Calculated properties

| Formula | Case | Method | Remark | Result |
|---|---|---|---|---|
| aminated monoclinic HfO2(001), with 3.8 bridging NH2 and 3.8 bridging OH per nm² | reaction O-H* + MoOCl4 → O-MoOCl3* + HCl, 1.06 nm² cell | HSE06-D3(BJ)//r2SCAN+rVV10 | r2SCAN+rVV10 missed its lab check on barriers; a higher saddle may lie on the way; an unconfirmed saddle; the slab has a lower form | surface reaction barrier starting from the adsorbed state 0.39 eV; ΔE‡ relative to the separated reactants -1.15 eV |
| bare Cu(111) slab | reaction HfI4 → HfI3* + I* at a full inhibitor layer of butylphosphonic acid (bound by BuPO3H2 → PC4H10O3* + ½ H2; 5.4 per nm²), 1.48 nm² surface unit cell, gas-phase pressure of 10 Pa | transition-state theory on rev-vdW-DF2//r2SCAN+rVV10 | not checked against measurements; a higher saddle may lie on the way; a product has no bond to the surface, and might desorb; a surface atom is drawn up, over an unknown barrier; an inhibitor lifts off the surface, over an unknown barrier; an unconfirmed saddle; includes a rearrangement of the surface; the inhibitors move aside, over an unknown barrier; with estimated vibrations | log10 of the rate constant of the reverse reaction in s⁻¹ at 250 °C 7.3 |
| methylated amorphous SiO2 (a model of SiOCH), with 2.8 Si-CH3 and 1.4 OH per nm² | reaction C2H3O2* + N2H4 → AcOH + NHNH2* at a full inhibitor layer of acetic acid (bound by AcOH + OH* → C2H3O2* + H2O; 0.7 per nm²), 1.45 nm² cell | ωB97M-V//r2SCAN+rVV10 | r2SCAN+rVV10 missed its lab check on layers' densities and losses; one patch of a glass that a learned potential made; the slab may have a lower form | reaction energy before product desorption, relative to the separated reactants -0.04 eV; energy of the separated products relative to the separated reactants 0.44 eV; desorption energy of the gaseous by-product 0.48 eV |
| (2×1)-reconstructed Si(100) with each dimer capped by one NH2 and one H (NH2 groups all on the same side of the row) | reaction N-H* + RuO4 → N-RuO3(OH)*, slab cell with a surface area of 1.18 nm² | HSE06-D3(BJ)//r2SCAN+rVV10 | r2SCAN+rVV10 missed its lab check on barriers | ΔE‡ relative to the separated reactants 0.32 eV |
| bare W(110) | reaction Hf(NMe2)4 → C8H23HfN4* + H* (by C-H scission; Hf(NMe2)4 = tetrakis(dimethylamido)hafnium) at a full inhibitor layer of 1-octanethiol (bound by OctSH → C8H17S* + ½ H2; 6.1 per nm²), 1.48 nm² cell, gas at 10 Pa | transition-state theory on r2SCAN+rVV10 | not checked against measurements; from a constrained structure, not a true saddle; with estimated vibrations | log10 of the attempt frequency for reaction from the adsorbed state in s⁻¹ at 250 °C 8.5; log10(k/s⁻¹) from the adsorbed state at 250 °C -101.3 |
| bare Ru(0001) slab | reaction MoCl5 → MoCl4* + Cl* at a full inhibitor layer of butanethiol (bound by BuSH → C4H9S* + ½ H2; 5.7 per nm²), 1.57 nm² surface unit cell, gas-phase pressure of 10 Pa | transition-state theory on r2SCAN+rVV10 | not checked against measurements; each molecule is taken to wait as the bound ion; from a constrained structure, not a true saddle; the adsorbed precursor is ionized, so this holds only at about one per cell; the inhibitors move aside, over an unknown barrier; the top may be a constrained point on the way into the layer; with estimated vibrations | log10 of the attempt frequency for reaction from the adsorbed state in s⁻¹ at 400 °C 11.8 |
| amorphous InGaZnO4 with 6.9 OH per nm² | reaction O-H* + Hf(NEtMe)4 → O-Hf(NEtMe)3* + HNEtMe (Hf(NEtMe)4 = tetrakis(ethylmethylamido)hafnium), 2.33 nm² cell, gas at 10 Pa | transition-state theory on optB88-vdW//r2SCAN+rVV10 | r2SCAN+rVV10 missed its lab check on sticking probabilities; includes a rearrangement of the surface; one patch of a glass that a learned potential made; other bonds change too; the adsorbed molecule has a nearly broken bond; the slab has a lower form | log10(net TOF / s⁻¹) at 150 °C, without competing reactions 4.1; log10(net TOF / s⁻¹) at 250 °C, without competing reactions 4.1; log10(net TOF / s⁻¹) at 350 °C, without competing reactions 4.0; log10(net TOF / s⁻¹) at 450 °C, without competing reactions 4.0 |
| bare TiN(100) | reaction Ru(tmm)(CO)3 → Ru(tmm)(CO)2* + CO* (Ru(tmm)(CO)3 = tricarbonyl(trimethylenemethane)ruthenium) at a full inhibitor layer of 1-octanethiol (bound by OctSH → C8H17S* + ½ H2; 5.6 per nm²), 1.78 nm² cell, gas at 10 Pa | transition-state theory on optB88-vdW//r2SCAN+rVV10 | not checked against measurements; from a constrained structure, not a true saddle; with estimated vibrations | Arrhenius parameter Ea for the rate constant from the adsorbed state at 250 °C 6.74 eV; log10(k/s⁻¹) from the adsorbed state at 250 °C -53.6; log10 of the reactive sticking coefficient at 250 °C -68.2 |